Within r2SCAN+rVV10, Ag3TeSe [R-3m] is found to have a states at Fermi level with spin-orbit coupling of 0.013 per eV per atom.
La2Rh3PdSn4 [P-4m2] was studied in DFT-r2SCAN, where its states at Fermi level with spin-orbit coupling equals 0.67 per eV per atom.